r2SCAN gives a (01-12)-oriented surface of AlVO3 (#148) an IP of 4.27 eV.